Simulation summary

crystal  space group  theory  result
Li2PdBr4  C2/m  r2SCAN+rVV10  average volume per atom 23 Å^3/atom
ZrSrSiO$_{5}$  C2/c  HSE  computed smallest valence-to-conduction band separation at the same k-point 6.16 eV